When vacancy-mediated nickel diffusion in NbN in P$\bar{6}$m2, #187 (substitutional on the N site, paired with V_N) is calculated with optB86b-vdW on r2SCAN geometries (remark: the same calculation in r2SCAN missed its lab check), the activation energy of diffusion at a fixed vacancy concentration is 1.75 eV.

We ran optB88-vdW//rev-vdW-DF2 on the reaction Ru(Me-amd)2(CO)2(g) → Ru(s) + 2 C2H4(g) + 4 HCN(g) + 2 CO(g) + 3 H2(g) (Me-amd: N,N'-dimethylacetamidinate) (remark: this method missed its lab check, putting depositions too far uphill) and found that its reaction free energy with each gas at 1 bar (300 °C) is 0.04 eV.

When a niobium-on-hafnium substitution paired with a fluorine interstitial defect (Nb$_{\mathrm{Hf}}$–F$_{\mathrm{i}}$) in monoclinic HfO$_2$ in P2$_1$/c, #14 (charge +1, spin 1/2, about C1 symmetry, nucleus: Hf with 7 O at 2.06 to 2.22 Å, 2.18 Å from the atom with the most spin) is calculated with r2SCAN on HSE06 geometries (remark: the isotropic part lacks core polarization), the isotropic ¹⁷⁷Hf hyperfine coupling a is -16.7 MHz and the axial ¹⁷⁷Hf hyperfine coupling b (A∥ = a + 2b) is -0.70 MHz.

When the O atom (of those within 4 Å) whose 1s level changes most at an O vacancy (charge +2) in a-In–Ga–Zn–O with cation ratio In:Ga:Zn = 4:1:1 is calculated with r2SCAN with a full core hole (remark: such values missed their lab check; a learned potential made the glass; some sites include a lasting rearrangement of the glass), the onset of the O K-edge absorption (where the cross-section reaches 0.25 Mb, with 1 eV broadening, calibrated to ZnO's measured peak, mean over 31 sites) is 531.52 eV, the onset of the O K-edge absorption (where the cross-section reaches 0.25 Mb, with 1 eV broadening, calibrated to ZnO's measured peak, lowest of 31 sites) is 530.23 eV, the onset of the O K-edge absorption (where the cross-section reaches 0.25 Mb, with 1 eV broadening, calibrated to ZnO's measured peak, highest of 31 sites) is 532.61 eV, the scatter (1σ) of the onset of the O K-edge absorption (over 31 sites) is 0.52 eV, the onset of the O K-edge absorption (where the cross-section reaches 0.25 Mb, with 1 eV broadening, calibrated to ZnO's measured peak, mean over the 5 sites where it's bonded to 2 In and 1 Ga) is 531.83 eV and the onset of the O K-edge absorption (where the cross-section reaches 0.25 Mb, with 1 eV broadening, calibrated to ZnO's measured peak, mean over the 4 sites where it's bonded to 2 In, 1 Ga and 1 Zn) is 531.54 eV.

When the W monovacancy on the mixed Si–W termination of C11b WSi$_2$(103) (bulk-truncated surface) is calculated with DFT (r2SCAN) (remark: this method missed its lab check on pure metals' adatoms; a lower path may exist; may not be converged with the cell's size; uses lower magnetic states in which it wasn't relaxed; this ideal face wouldn't be stable in equilibrium), the migration barrier (along [010]) is 2.84 eV.

When a 4-atom Sn cluster on Si(100)-(2×1):H with one H on each dimer atom (unreacted adsorbed state) is calculated with DFT (PBEsol) (remark: the same calculation in r2SCAN+rVV10 missed its lab check; rests on an intact structure that is metastable against reacting with the surface), the energy of the heaped or upright form less the flat-lying form is -0.20 eV.

When a free-standing (010) slab of polar orthorhombic (Pca21) Hf$_{0.5}$Zr$_{0.5}$O$_2$ with 6 cation layers (polar axis c, Hf and Zr in alternate planes, 2×1 cell, bare, doped with 2 Y for Hf and 1 O vacancy per 53 Å² cell, dopants in the second cation layer) is calculated with one-shot HSE06 on r2SCAN+rVV10 orbitals and geometries (remark: not checked against measurements; includes a move of the O vacancy to the surface; the k-mesh can miss a band edge), the ionisation energy (face near the dopants) is 7.98 eV, the ionisation energy (far face) is 8.88 eV, the electron affinity (face near the dopants) is 2.66 eV, the electron affinity (far face) is 3.56 eV and the calculated band gap (counting any surface states) is 5.32 eV.

When a free-standing (101) slab of polar orthorhombic (Pca21) ZrO$_2$ with 8 cation layers (polar axis [001], NH occupying surface O sites at a coverage of 3 per 37 Å² on each face) is calculated with r2SCAN+rVV10 (remark: not checked against measurements; the bare film is only metastable; it may have no barrier to the lower form; sensitive to the arrangement of H; only metastable), the change in ionisation energy from the bare film (from the bulk band edge, mean of both faces) is -0.92 eV.

We ran DFT (r2SCAN) on Cu on Zn's site in zinc-blende ZnS in F-43m and found that its distance from the Cu atom to its nearest neighbour, S (charge 0) is 2.31 Å and its displacement of the Cu atom from the lattice site (charge 0) is 0.01 Å.

When S diffusion along the Σ19 (331)[1-10] symmetric tilt grain boundary in fcc Cu is calculated with DFT (r2SCAN) (remark: this method missed its lab check), the energy of the substitutional S above the most stable state of S there is 0.01 eV, the energy of the pair of substitutional S and a vacancy on Cu sites above the most stable state of S there is 0.40 eV and the energy of the S interstitial or interstitialcy above the most stable state of S there is 0.00 eV.

We ran DFT (r2SCAN) on an In atom (bonded to 5 O; to 6 O without the defect; 2.19 Å from the defect) at an O vacancy (charge 0; the missing O was bonded to 1 In and 2 Ga; nearest metals Ga at 1.5 Å, Ga at 1.7 Å, In at 2.2 Å, Ga at 3.5 Å and Ga at 3.6 Å) in a-In-Ga-O (cation ratio In:Ga = 1:5) (remark: not checked against measurements; a learned potential made the glass; with the core hole its sign may differ) and found that its initial-state In 1s binding-energy shift (relative to its element's mean in the defect-free film) is 0.49 eV and its initial-state In 1s binding-energy shift (relative to the same atom without the defect) is 0.58 eV.

When an Co atom dissolved interstitially in amorphous LaAlO$_3$ (in charge state 0, mean value across supercells) is calculated with DD-PBE0 on r2SCAN geometries (remark: not checked against measurements; a learned potential made the glass), the barrier to migrate 10 Å from its lowest site is 1.68 eV.

When an O atom (bonded to 1 In and 2 Zn at 1.84 to 2.13 Å) in amorphous In-Ga-Zn oxide (In:Ga:Zn = 1:1:4) (defect-free, quenched sample 5) is calculated with DFT (r2SCAN) (remark: such values missed their lab check; a learned potential made the glass), the quadrupole coupling C_Q of ¹⁷O is 5.37 MHz and the field-gradient asymmetry η is 0.60.

When antiparallel bilayer HfS$_2$ sliding from AbC AcB to AbC BaC stacking (site letters run upward through the stack, cations lowercase and anions uppercase) is calculated with rev-vdW-DF2 (remark: not checked against measurements), the peak interlayer shear stress is 250 MPa.

When the band of the in-plane vibration of H bonded to three Mo (mixed with the up-and-down vibration of H bonded to three Mo; 2 modes per cell) at the reacting site after the step SiH4 → SiH3* + H* on clean (110) surface of molybdenum (A$_{cell}$ = 1.1 nm²) is calculated with r2SCAN+rVV10 (remark: such values missed their lab check in r2SCAN+rVV10; the product may have lower forms), the harmonic wavenumber (intensity-weighted mean) is 768 cm-1 and the harmonic wavenumber with D in place of H is 543 cm-1.

When SiH$_4$* → SiH$_3$* + H* over Si-terminated TaSi$_2$(10$\bar{1}$2) in the presence of 7.9 CH$_3$ per nm² (lateral cell area: 1.53 nm²) is calculated with rev-vdW-DF2 (remark: this method missed its lab check on clean surfaces' barriers; the surface itself rearranges; the layer rearranges into a higher form than its reference, and a lower one may exist; it may split as it lands; the layer has a lower arrangement that the search missed), the activation barrier from the adsorbed reactant is 0.20 eV.